Computed values

h-BN, Ti at an interstitial site; hybrid DFT (HSE06); minimum Ti–N interatomic distance in charge state +2 2.27 Å; minimum Ti–N interatomic distance in charge state +1 2.30 Å; minimum Ti–B interatomic distance in charge state 0 2.25 Å; minimum Ti–B interatomic distance in charge state -1 2.25 Å
ScAl7N8 (Cm), Ti on Sc's site, an ordered alloy; DD-RSH-CAM; minimum Ti–N interatomic distance in charge state +1 1.89 Å; titanium displacement from the lattice site in the +1 charge state 0.02 Å; minimum Ti–N interatomic distance in charge state 0 1.97 Å; titanium displacement from the lattice site in the 0 charge state 0.04 Å; minimum Ti–N interatomic distance in charge state -1 2.07 Å; titanium displacement from the lattice site in the -1 charge state 0.09 Å
monoclinic Al₇InN₈ (Cm, #8), Ti at the In position, ordered phase of the alloy; DFT (r2SCAN) (remark: this charge state isn't settled); minimum Ti–N interatomic distance in charge state 0 1.97 Å; titanium displacement from the lattice site in the 0 charge state 0.06 Å
monoclinic Al₇GaN₈ (Cm, #8), Ti at the Ga position, ordered phase of the alloy; DFT (r2SCAN); minimum Ti–N interatomic distance in charge state +1 1.93 Å; titanium displacement from the lattice site in the +1 charge state 0.04 Å; minimum Ti–N interatomic distance in charge state 0 1.98 Å; titanium displacement from the lattice site in the 0 charge state 0.12 Å; minimum Ti–N interatomic distance in charge state -1 2.06 Å; titanium displacement from the lattice site in the -1 charge state 0.26 Å
α-Si3N4 (P31c), Ti on Si's site, on the 6c site with 4 N neighbours at a mean 1.74 Å; DFT (r2SCAN); minimum Ti–N interatomic distance in charge state 0 1.89 Å; titanium displacement from the lattice site in the 0 charge state 0.09 Å; minimum Ti–N interatomic distance in charge state -1 1.93 Å; titanium displacement from the lattice site in the -1 charge state 0.15 Å; minimum Ti–N interatomic distance in charge state -2 1.99 Å; titanium displacement from the lattice site in the -2 charge state 0.32 Å
wurtzite AlN (P6₃mc, #186), Ti at the Al position; DD-RSH-CAM; minimum Ti–N interatomic distance in charge state +1 1.90 Å; titanium displacement from the lattice site in the +1 charge state 0.03 Å; minimum Ti–N interatomic distance in charge state 0 1.96 Å; titanium displacement from the lattice site in the 0 charge state 0.10 Å; minimum Ti–N interatomic distance in charge state -1 2.09 Å; titanium displacement from the lattice site in the -1 charge state 0.14 Å
orthorhombic Si₂CN₄ (Aea2, #41), Ti at the Si position; DD-RSH-CAM (remark: this charge state isn't settled); minimum Ti–N interatomic distance in charge state +1 1.86 Å; titanium displacement from the lattice site in the +1 charge state 0.10 Å; minimum Ti–N interatomic distance in charge state 0 1.86 Å; titanium displacement from the lattice site in the 0 charge state 0.10 Å; minimum Ti–N interatomic distance in charge state -1 1.95 Å; titanium displacement from the lattice site in the -1 charge state 0.23 Å
monoclinic Al₃YN₄ (Cm, #8), Ti at the Al position, ordered compound, not a random alloy, Wyckoff site 2a, 4 × N at d_avg = 1.95 Å; DD-RSH-CAM; minimum Ti–N interatomic distance in charge state +1 1.85 Å; titanium displacement from the lattice site in the +1 charge state 0.08 Å; minimum Ti–N interatomic distance in charge state 0 1.97 Å; titanium displacement from the lattice site in the 0 charge state 0.09 Å